Computed values

[r2SCAN+rVV10] MFM capacitor at V = 0 (film: Pca21 Hf₀.₅Zr₀.₅O₂ (001), both electrodes: W (110)), 8 cation planes thick, ordered alloy, at -2% biaxial strain, bcc W strained to fit the film, abrupt single-domain model, polarization counted from cubic fluorite (remark: not checked against measurements): electric field across the film thickness (negative when opposing the polarisation) = 1.3 MV/cm
[self-consistent HSE06 on r2SCAN+rVV10 geometries] a shorted capacitor of polar (Pca21) HfO2 (001) between Ni-ended NiSi2(001) electrodes, 8 cation planes thick, fluorite-type NiSi2 strained to fit the film, abrupt single-domain model, polarization counted from cubic fluorite (remark: not checked against measurements; the electrode is strained by up to 6.7%; a hybrid is unreliable in the metal): electric field across the film thickness (negative when opposing the polarisation) = -0.7 MV/cm
[LDA on r2SCAN+rVV10 geometries] shorted thin-film capacitor of wurtzite-structured Al₀.₆₇Sc₀.₃₃N(0001) with Al-terminated CoAl(001) as top and bottom electrodes, 8 cation planes thick, ordered alloy with zigzag chains of the rarer cation, CsCl-type CoAl strained to fit the film, abrupt single-domain model (remark: not checked against measurements; sensitive to spin): electric field across the film thickness (negative when opposing the polarisation) = 4.5 MV/cm
[LDA on r2SCAN+rVV10 geometries] metal-ferroelectric-metal stack of (111)-oriented Pca2_1 ZrO₂ and Pt(111) electrodes at zero bias, 6 cation planes thick, fcc Pt strained to fit the film, abrupt single-domain model, polarization counted from cubic fluorite (remark: not checked against measurements): electric field across the film thickness (negative when opposing the polarisation) = -0.6 MV/cm
[LDA on r2SCAN+rVV10 geometries] shorted thin-film capacitor of wurtzite-structured Al₀.₆₇Sc₀.₃₃N(0001) with Ru-terminated RuAl(001) as top and bottom electrodes, 8 cation planes thick, ordered alloy with zigzag chains of the rarer cation, CsCl-type RuAl strained to fit the film, abrupt single-domain model (remark: not checked against measurements; the electrode is strained by up to 5.5%): electric field across the film thickness (negative when opposing the polarisation) = -3.3 MV/cm
[PBEsol on r2SCAN+rVV10 geometries] a shorted capacitor of polar (Pca21) Hf0.5Zr0.5O2 (111) between Ru(0001) electrodes, 6 cation planes thick, ordered alloy, hcp Ru strained to fit the film, abrupt single-domain model, polarization counted from cubic fluorite, with 1/2 O removed and 1/2 N added for each outermost cation at its top interface, polarized away from the top interface (remark: not checked against measurements): electric field across the film thickness (negative when opposing the polarisation) = 2.2 MV/cm
[r2SCAN+rVV10] short-circuited capacitor of (100)-oriented tetragonal ZrO₂ (space group P42/nmc) with (110)-oriented tungsten electrodes, 8 cation planes thick, clamped to the polar phase's lattice, pseudocubic indices, fourfold axis in the plane along the polar phase's long axis, bcc W strained to fit the film, abrupt single-domain model (remark: not checked against measurements): OOP electric field magnitude in the film = 0.5 MV/cm
[RPBE on r2SCAN+rVV10 geometries] Al(111)/w-Ga₀.₆₇Sc₀.₃₃N(0001)/Al(111) capacitor in short circuit, 8 cation planes thick, ordered alloy with zigzag chains of the rarer cation, fcc Al strained to fit the film, single domain (remark: not checked against measurements; an electrode reconstructed; an interface reacted): electric field across the film thickness (negative when opposing the polarisation) = 1.3 MV/cm